Simulation summary

compound & symmetry & system & theory & remark & result \\
\hline
third transition state in the aqueous cleavage of the B-O bond of B(OH)2-OSi(OH)3 (a cluster model of borosilicate glass) by HF2⁻ with NH4⁺ & - & 3 further explicit waters, etchant at 1 mol/L, its parts already together, associative path; at this point: B-O breaks & ωB97M-V/SMD//B3LYP-D4 & - & Wiberg bond order between the central B and the leaving O 0.28; IAO net charge q(B) of the central atom 0.99 e; leaving O atom charge (IAO) -0.83 e \\
melt-quenched amorphous InGaZnO$_{4}$ (quench rate 270 K/ps) & - & Zn atom (bonded to 4 O; 3.18 Å from the defect) at interstitial H (charge -1; as H on metal; nearest metals In at 1.8 Å, In at 1.9 Å, In at 2.6 Å, Zn at 3.2 Å and In at 3.6 Å) & LAK on r²SCAN geometries & such values missed their lab check; a learned potential made the glass; usually not the lowest form at this charge; the sign means little, as η is near 1 & C_Q(⁶⁷Zn) 23.0 MHz \\
Si (silicon) & #227 & ordered alloy with In substituting for 1 of 16 Si atoms, neutral Si15In cell of symmetry F-43m, in shear on (111) along [11-2], other stresses relaxed & r²SCAN & - & length of the most stretched Si–In bond at 17.5% shear strain 2.545 angstrom; length of the most stretched Si–In bond at 21% shear strain 2.561 angstrom; length of the most stretched Si–In bond at 24.5% shear strain 2.578 angstrom; length of the most stretched Si–In bond at 28% shear strain 2.594 angstrom; length of the most stretched Si–In bond at 31.5% shear strain 2.610 angstrom; length of the most stretched Si–In bond at 35% shear strain 2.625 angstrom \\
adsorbate-free Si(001)-(2×1) & - & reaction PH3(g) → PH2* + H* (dissociative adsorption; PH2 goes to the Si atom and H to the Sn atom) at the two atoms of one dimer (bare Si and bare Sn), 2.36 nm² cell & transition-state theory on HSE06-D3(BJ)//r²SCAN+rVV10 & r2SCAN+rVV10 missed its lab check on barriers & log10 of the rate constant in s⁻¹ from the adsorbed state at 1000 °C 7.9 \\
surface reaction Ti(NH)Br(ads) → Ti(HBr)N(ads) on TiN(100) with N/Ti termination & - & - & rev-vdW-DF2 & this method puts whole depositions too far uphill & Δ$_{r}$E for separately adsorbed species 3.02 eV \\
amorphous TiO$_{2}$ with 4.1 OH per 100 Å² of surface & - & reaction O-H* + MoCl5 → O-MoCl4* + HCl at a full inhibitor layer of trimethoxy(propyl)silane (bound by Si(nPr)(OMe)3 + H* → SiC5H13O2* + CH4O; 2.0 per nm²), 1.46 nm² cell, gas at 10 Pa & transition-state theory on HSE06-D3(BJ)//r²SCAN+rVV10 & not checked against measurements; from a constrained structure, not a true saddle; one patch of a glass that a learned potential made; with estimated vibrations & Arrhenius activation energy for reaction from the adsorbed state (400 °C) 0.81 eV; log10(k/s⁻¹) from the adsorbed state at 400 °C 5.2; log10 of the reaction probability per impingement at T = 400 °C -6.0 \\
CH$_{3}$NCH$_{2}$/ε-TaN(10$\bar{1}$1) (N-terminated surface) & - & - & optB88-vdW//rev-vdW-DF2 & the same calculation in rev-vdW-DF2 missed its lab check on binding energies & free energy of adsorption with harmonic vibrational contributions at 200 °C and 10 Pa -1.90 eV; free energy of adsorption with harmonic vibrational contributions at 300 °C and 10 Pa -1.62 eV; free energy of adsorption with harmonic vibrational contributions at 400 °C and 10 Pa -1.35 eV \\
dmbd adsorbed on Al-terminated RuAl(100) & - & dmbd: 2,3-dimethylbutadiene & detailed balance with unit sticking on rev-vdW-DF2 & this method missed its lab check on binding energies & common logarithm of the desorption rate coefficient k$_{des}$ in s⁻¹ at 200 °C -3.0; common logarithm of the desorption rate coefficient k$_{des}$ in s⁻¹ at 300 °C 0.6; common logarithm of the desorption rate coefficient k$_{des}$ in s⁻¹ at 400 °C 3.2 \\